First-principles data

Si dangling bond backed by two O and one Si near the SiO2/Si(111) interface, 1.4 Å into the amorphous SiO2 from interface 1, total charge 0, reaction: Si-H + H′2 → Si-H′ + HH′; r2SCAN+rVV10 (remark: one path at one site in one model; the same calculation in HSE06 missed its lab check); forward activation energy 2.02 eV; activation energy for the reverse reaction, Ea,r 2.02 eV; energy of reaction (final minus initial state) 0.00 eV
a regular Si-O bond near the interface of SiO2 on Si0.75Ge0.25(001) strained to Si, 0.8 Å into the amorphous SiO2 from interface 1, total charge 0, reaction: Si-O + NH3 → Si-NH2 + H-O; RPBE (remark: one path at one site in one model; may include a change elsewhere in the stack; not checked against measurements); forward activation energy 2.23 eV; activation energy for the reverse reaction, Ea,r 0.32 eV; energy of reaction (final minus initial state) 1.91 eV
a regular Si-O bond near the interface of SiO2 on the polar faces of 4H-SiC, 1.7 Å into the amorphous SiO2 from interface 1, the Si face, (0001), of 4H-SiC against SiO2, total charge 0, reaction: among the atoms of Si-O + HF, a step that breaks F-H and forms Si-F and O-H; HISS (remark: one path at one site in one model; a more direct path may be much lower; not checked against measurements); forward activation energy 1.20 eV; activation energy for the reverse reaction, Ea,r 0.20 eV
V_O near the a-HfO2/a-SiO2 interface, model 2, 2.6 Å into the amorphous HfO2 from interface 1, total charge 0, reaction: the O vacancy + H2 → 2 H on its cations; r2SCAN+rVV10 (remark: one path at one site in one model; not checked against measurements); forward activation energy 0.63 eV
an N dangling bond (backed by three Al) near the interface of Al2O3 on Al0.25Ga0.75N(0001), 1.1 Å into the Al0.25Ga0.75N from interface 2, the N face, (000-1), of Al0.25Ga0.75N against Al2O3, total charge 0, reaction: N-H → bare N + H on a nearby anion; HSE (remark: one path at one site in one model; not checked against measurements); forward activation energy 1.60 eV; activation energy for the reverse reaction, Ea,r 0.39 eV; energy of reaction (final minus initial state) 1.21 eV
regular Si-Ge bond near the interface of SiO2 on Ge(001), 0.2 Å into the amorphous SiO2 from interface 2, total charge 0, reaction: Si-Ge + H2O → Si-OH + H-Ge; HSE (remark: one path at one site in one model; the bonds that change differ from those named; not checked against measurements); forward activation energy 1.02 eV; activation energy for the reverse reaction, Ea,r 0.97 eV; energy of reaction (final minus initial state) 0.05 eV
a Ga dangling bond (backed by three N) near the interface of SiO2 on GaN(1-100), 0.7 Å into the GaN from interface 2, total charge +1, reaction: Ga-H + H on an anion → bare Ga + H2; HISS (remark: one path at one site in one model; the reactants have a lower arrangement; not checked against measurements); forward activation energy 0.11 eV; energy of reaction (final minus initial state) -0.25 eV
Ge-centred dangling bond with Si₂Ge back-bonds near the SiO2/Si0.25Ge0.75(001) interface with Si0.25Ge0.75 at its own relaxed lattice constant, 0.9 Å into the Si0.25Ge0.75 from interface 1, total charge 0, reaction: Ge• + H2O → Ge-OH + H; HSE (remark: one path at one site in one model; the released atom ends up bonded, not free; not checked against measurements); forward activation energy 1.10 eV
O dangling bond (backed by one Al) near the interface of amorphous Al2O3 on monolayer WSe2, 1.1 Å into the amorphous Al2O3 from interface 2, total charge 0, reaction: O-H + H′2 → O-H′ + HH′; RPBE (remark: one path at one site in one model; not checked against measurements); forward activation energy 1.83 eV; activation energy for the reverse reaction, Ea,r 1.82 eV; energy of reaction (final minus initial state) 0.01 eV
regular Si–O bond, near-interface, SiO2 on Si0.5Ge0.5(001), strained to Si, 0.8 Å into the amorphous SiO2 from interface 1, total charge 0, reaction: Si-O + H2 → Si-H + H-O; r²SCAN (remark: one path at one site in one model; not checked against measurements); forward activation energy 3.06 eV; activation energy for the reverse reaction, Ea,r 0.69 eV; energy of reaction (final minus initial state) 2.37 eV
threefold-coordinated Ga atom with one dangling bond and three N neighbours, near the interface between HfO2 and GaN(0001), 0.7 Å into the GaN from interface 1, the Ga face, (0001), of GaN against HfO2, total charge 0, reaction: Ga-H + H2O → Ga-OH + H2; RPBE (remark: one path at one site in one model; not checked against measurements); forward activation energy 1.13 eV; activation energy for the reverse reaction, Ea,r 1.10 eV; energy of reaction (final minus initial state) 0.03 eV
O vacancy near the SiO2/polar-Al0.25Ga0.75N interfaces, 1.1 Å into the amorphous SiO2 from interface 2, the N face, (000-1), of Al0.25Ga0.75N against SiO2, total charge 0, reaction: Si-Si + H2 → Si-H + H-Si; r2SCAN+rVV10 (remark: one path at one site in one model; not checked against measurements); forward activation energy 2.42 eV; activation energy for the reverse reaction, Ea,r 1.75 eV; energy of reaction (final minus initial state) 0.66 eV
Si dangling bond back-bonded to three Si atoms near the HfO2/Si(001) interface, 0.6 Å into the Si from interface 1, the upper (001) face of Si against HfO2, total charge 0, reaction: Si-H + NH3 → Si-NH2 + H2; r²SCAN (remark: one path at one site in one model; the bonds that change differ from those named; not checked against measurements); forward activation energy 0.35 eV; activation energy for the reverse reaction, Ea,r 0.54 eV; energy of reaction (final minus initial state) -0.20 eV
an O vacancy near the interface of GeO2 on Ge(001), 0.6 Å into the amorphous GeO2 from interface 1, total charge 0, reaction: among the atoms of Ge-Ge + HCl, a step that breaks Ge-Ge and O-H and forms Ge-Cl, Ge-O, Ge-H and Ge-O; HSE (remark: one path at one site in one model; a more direct path may be much lower; may include a change elsewhere in the stack; not checked against measurements); forward activation energy 0.59 eV; activation energy for the reverse reaction, Ea,r 2.27 eV
a Ge dangling bond (backed by two Ge and one O) near the interface of HfO2 on Ge(001), 0.4 Å into the Ge from interface 2, the lower (001) face of Ge against HfO2, total charge 0, reaction: Ge-H + H2O → Ge-OH + H2; RPBE (remark: one path at one site in one model; an end point may not be fully relaxed; may include a change elsewhere in the stack; more than one step, with one saddle converged; the path dips below its start; no saddle lies above both ends; not checked against measurements); forward activation energy 0.00 eV
a regular Ga-O bond near the interface of amorphous SiO2 on β-Ga2O3(-201), 0.0 Å into the β-Ga2O3 from interface 1, total charge 0, reaction: Ga-O + HF → Ga-F + H-O; HISS (remark: one path at one site in one model; a route with other bond changes is lower; may include a change elsewhere in the stack; not checked against measurements); forward activation energy 1.40 eV; activation energy for the reverse reaction, Ea,r 1.30 eV